DFT results

When a Ga atom (with a share of the trapped electrons; neighbours O at 1.90, 1.93 and 1.96 Å; nearest metal Ga at 2.43 Å; 1.86 Å from the defect) at an O vacancy holding one H (charge -1; as H on metal; the missing O was bonded to 3 Ga; nearest metals Ga at 1.9 Å, Ga at 1.9 Å, Ga at 2.0 Å, Ga at 2.6 Å and Ga at 3.2 Å) in amorphous Ga2O3 is calculated with LAK ΔSCF on r2SCAN geometries (remark: not checked against measurements; a learned potential made the glass; metals trap two of the electrons; without the cell's charged background, about 0.2 eV higher per unit of positive charge), the Ga 2p binding energy relative to the average for gallium in the defect-free film is -0.43 eV.
We ran LAK ΔSCF on r2SCAN geometries on a Ga atom (neighbours O at 1.87, 1.92, 1.96 and 2.00 Å; H at 1.70 Å; nearest metal In at 3.05 Å; 1.7 Å from the defect) at an O vacancy with one H 2.7 Å away (charge -1; as H on metal; the missing O was bonded to 1 In and 2 Ga; the metals nearest to the vacant site are Ga at 0.8 Å, In at 2.3 Å, Ga at 2.8 Å, Ga at 3.2 Å and Ga at 3.5 Å) in a-In-Ga-O (cation ratio In:Ga = 1:2) (remark: not checked against measurements; a learned potential made the glass; metals trap two of the electrons, and in HSE06 such forms are almost never as stable as charge +1; without the cell's charged background, about 0.2 eV higher per unit of positive charge) and found that its Ga 2p binding energy relative to the average for gallium in the defect-free film is -0.30 eV.
When a Ga atom (with a share of the trapped electrons; neighbours O at 1.87, 1.90 and 1.93 Å; nearest metal Zn at 2.43 Å; 4.28 Å from the defect) at an O vacancy holding one H (charge -1; as H on metal; the missing O was bonded to 1 Ga and 3 Zn; nearest metals Zn at 1.7 Å, Zn at 1.9 Å, Ga at 2.2 Å, Zn at 2.6 Å and Ga at 3.2 Å) in a-Ga-Zn-O (cation ratio Ga:Zn = 1:1) is calculated with LAK ΔSCF on r2SCAN geometries (remark: not checked against measurements; a learned potential made the glass; metals trap two of the electrons; without the cell's charged background, about 0.2 eV higher per unit of positive charge), the Ga 2p binding energy relative to the average for gallium in the defect-free film is -0.99 eV.
When a Ga atom (with a share of the trapped electrons; neighbours O at 1.93, 1.95 and 1.97 Å; nearest metal Zn at 2.60 Å; 1.29 Å from the defect) at an O vacancy (charge 0; the missing O was bonded to 2 Ga and 1 Zn; nearest metals Ga at 1.3 Å, Zn at 1.8 Å, Ga at 2.4 Å, Ga at 2.9 Å and Zn at 3.5 Å) in a-Ga-Zn-O (cation ratio Ga:Zn = 5:1) is calculated with r2SCAN ΔSCF (remark: not checked against measurements; a learned potential made the glass), the Ga 2p binding energy relative to the average for gallium in the defect-free film is -0.73 eV.
We ran LAK ΔSCF on r2SCAN geometries on the metal atom (of those within 4 Å) whose 1s level changes most at an O vacancy (charge +2) in amorphous 1:3:2 indium-gallium-zinc oxide (remark: not checked against measurements; a learned potential made the glass; without the cell's charged background, about 0.2 eV higher per unit of positive charge; some sites include a lasting rearrangement of the glass) and found that its Ga 2p BE shift vs. the defect-free film's Ga mean (average of 14 Ga sites) is 0.57 eV, its lower end of the range of Ga 2p binding-energy shifts ΔE_b at 14 Ga sites (zero at the Ga mean of the film without defects) is 0.18 eV, its highest gallium 2p binding-energy shift among the 14 sites occupied by gallium, with that element's mean in the defect-free film taken as zero is 0.89 eV, its In 3d BE shift vs. the defect-free film's In mean (average of 6 In sites) is 0.33 eV, its lower end of the range of In 3d binding-energy shifts ΔE_b at 6 In sites (zero at the In mean of the film without defects) is -0.45 eV and its highest indium 3d binding-energy shift among the 6 sites occupied by indium, with that element's mean in the defect-free film taken as zero is 0.86 eV.
We ran HSE06 ΔSCF on r2SCAN geometries on a Ga atom (with a share of the trapped electrons; neighbours O at 1.85, 1.86 and 1.93 Å; nearest metal Ga at 2.47 Å; 4.62 Å from the defect) at interstitial H (charge -1; as a hydroxyl; nearest metals Ga at 2.5 Å, Ga at 2.7 Å, Ga at 3.1 Å, Ga at 3.3 Å and Ga at 3.3 Å) in a-Ga-Zn-O (cation ratio Ga:Zn = 2:1) (remark: not checked against measurements; a learned potential made the glass; metals trap two of the electrons; includes a lasting rearrangement of the glass; without the cell's charged background, about 0.2 eV higher per unit of positive charge) and found that its Ga 2p binding energy relative to the average for gallium in the defect-free film is -0.28 eV.
We ran HSE06 ΔSCF on r2SCAN geometries on a Ga atom (neighbours O at 1.86, 1.89, 2.01 and 2.17 Å; H at 1.62 Å; nearest metal In at 3.28 Å; 1.62 Å from the defect) at an O vacancy holding one H (charge -1; as H on metal; the missing O was bonded to 2 In and 2 Ga; nearest metals Ga at 1.8 Å, In at 2.4 Å, Ga at 2.5 Å, In at 3.1 Å and In at 3.3 Å) in amorphous 2:3:1 indium-gallium-zinc oxide (remark: not checked against measurements; a learned potential made the glass; it may ionize in a larger cell; metals trap two of the electrons, and in HSE06 such forms are almost never as stable as charge +1; without the cell's charged background, about 0.2 eV higher per unit of positive charge) and found that its Ga 2p binding energy relative to the average for gallium in the defect-free film is 0.15 eV.
We ran r2SCAN ΔSCF on HSE06 geometries on a Ga atom (bonded to 1 H at 1.66 Å and 3 N at 1.92 to 1.94 Å; bonded to the added H; 0.9 Å into the GaN from the interface at the Ga face (0001) of GaN) at an O vacancy with added 2 H (charge +2; 0.9 Å into the amorphous Al2O3 from the interface at the Ga face (0001) of GaN) in a stack of Al2O3 on (0001) GaN (remark: atoms' shifts narrowly missed their lab check; one small model of the interface; the glass has partly ordered) and found that its shift in the gallium 2p core-electron binding energy from its mean inside the pristine GaN is 0.82 eV.
When a Ga atom (neighbours O at 1.84, 1.85, 1.90, 1.94 and 2.03 Å; nearest metal Zn at 2.98 Å; 2.53 Å from the defect) at interstitial H (charge +1; as a hydroxyl; nearest metals Zn at 2.4 Å, Ga at 2.5 Å, Ga at 2.5 Å, In at 2.7 Å and In at 2.8 Å) in amorphous In-Ga-Zn oxide (In:Ga:Zn = 1:4:1) is calculated with LAK ΔSCF on r2SCAN geometries (remark: not checked against measurements; a learned potential made the glass; without the cell's charged background, about 0.2 eV higher per unit of positive charge), the Ga 2p binding energy relative to the average for gallium in the defect-free film is -0.26 eV.
We ran LAK ΔSCF on r2SCAN geometries on a Ga atom (neighbours O at 1.81, 1.83, 1.86 and 1.87 Å; nearest metal Ga at 3.02 Å; 2.45 Å from the defect) at interstitial H (charge +1; as a hydroxyl; nearest metals Ga at 2.4 Å, Ga at 2.5 Å, Ga at 2.6 Å, Ga at 3.0 Å and Ga at 3.4 Å) in a-In-Ga-O (cation ratio In:Ga = 1:5) (remark: not checked against measurements; a learned potential made the glass; without the cell's charged background, about 0.2 eV higher per unit of positive charge) and found that its Ga 2p binding energy relative to the average for gallium in the defect-free film is 0.13 eV.
When a Ga atom (neighbours O at 1.83, 1.84 and 1.86 Å; H at 1.61 Å; nearest metal Ga at 3.06 Å; 1.61 Å from the defect) at an O vacancy holding two H (charge +2; as one H on metal and a hydroxyl; the missing O was bonded to 2 In and 2 Ga; nearest metals Ga at 1.8 Å, Ga at 1.9 Å, In at 2.7 Å, In at 3.2 Å and Ga at 3.5 Å) in a-In-Ga-O (cation ratio In:Ga = 2:1) is calculated with HSE06 ΔSCF on r2SCAN geometries (remark: not checked against measurements; a learned potential made the glass; includes a lasting rearrangement of the glass; without the cell's charged background, about 0.2 eV higher per unit of positive charge), the Ga 2p binding energy relative to the average for gallium in the defect-free film is 0.64 eV.
We ran LAK ΔSCF on r2SCAN geometries on a Ga atom (with a share of the trapped electrons; neighbours O at 1.91, 1.92 and 1.96 Å; nearest metal In at 2.80 Å; 1.59 Å from the defect) at an O vacancy with one H 3.3 Å away (charge -1; as H on metal; the missing O was bonded to 2 Ga and 1 Zn; the metals nearest to the vacant site are Ga at 1.6 Å, In at 2.0 Å, Ga at 2.2 Å, Zn at 3.3 Å and In at 3.7 Å) in amorphous 10:1:1 indium-gallium-zinc oxide (remark: not checked against measurements; a learned potential made the glass; it may ionize in a larger cell; metals trap two of the electrons, and in HSE06 such forms are almost never as stable as charge +1; includes a lasting rearrangement of the glass; without the cell's charged background, about 0.2 eV higher per unit of positive charge) and found that its Ga 2p binding energy relative to the average for gallium in the defect-free film is -0.73 eV.
When a Ga atom (bonded to 3 N at 1.87 to 1.89 Å; 0.0 Å from the defect's centre; 1.2 Å into the GaN from the interface at the Ga face (0001) of GaN) at a Ga dangling bond (backed by three N) (charge +1; 1.2 Å into the GaN from the interface at the Ga face (0001) of GaN) in a stack of Al2SiO5 on GaN(0001) is calculated with HSE06 ΔSCF (remark: atoms' shifts narrowly missed their lab check; one small model of the interface), the shift in the gallium 2p core-electron binding energy from its mean inside the pristine GaN is 1.57 eV.
We ran PBEsol ΔSCF on HSE06 geometries on a Ga atom (bonded to 1 H at 1.67 Å and 3 N at 1.92 to 1.93 Å; bonded to the added H; 0.9 Å into the GaN from the interface at the Ga face (0001) of GaN) at an N vacancy with added H (charge 0; 0.9 Å into the GaN from the interface at the Ga face (0001) of GaN) in a stack of epitaxial Al0.25Ga0.75N on GaN(0001) with no misfit strain relaxation (remark: atoms' shifts narrowly missed their lab check; one small model of the interface; the alloy is an ordered stand-in) and found that its change in the same atom's Ga 2p binding energy on introducing the defect is 0.25 eV, its initial-state Ga 2p binding energy shift relative to the same atom in the defect-free structure is 0.49 eV and its core-hole screening contribution to the Ga 2p shift with respect to the same atom in the absence of the defect is -0.24 eV.
When a Ga atom (neighbours O at 1.80, 1.83 and 1.90 Å; H at 1.69 Å; nearest metal Zn at 2.87 Å; 1.6 Å from the defect) at an O vacancy holding one H (charge +1; as H on metal; the missing O was bonded to 2 In, 1 Ga and 1 Zn; nearest metals Ga at 1.6 Å, Zn at 2.1 Å, In at 2.4 Å, In at 2.5 Å and Ga at 3.2 Å) in amorphous 4:1:1 indium-gallium-zinc oxide is calculated with HSE06 ΔSCF on r2SCAN geometries (remark: not checked against measurements; a learned potential made the glass; without the cell's charged background, about 0.2 eV higher per unit of positive charge), the Ga 2p binding energy relative to the average for gallium in the defect-free film is 0.05 eV.
When a Ga atom (neighbours O at 1.85, 1.88 and 1.89 Å; H at 1.64 Å; nearest metal Zn at 3.03 Å; 1.64 Å from the defect) at an O vacancy holding one H (charge +1; as H on metal; the missing O was bonded to 1 Ga and 3 Zn; nearest metals Ga at 1.8 Å, Zn at 2.1 Å, Zn at 2.4 Å, Zn at 2.5 Å and In at 3.2 Å) in amorphous 3:2:1 indium-gallium-zinc oxide is calculated with LAK ΔSCF on r2SCAN geometries (remark: not checked against measurements; a learned potential made the glass; without the cell's charged background, about 0.2 eV higher per unit of positive charge), the Ga 2p binding energy relative to the average for gallium in the defect-free film is 0.09 eV.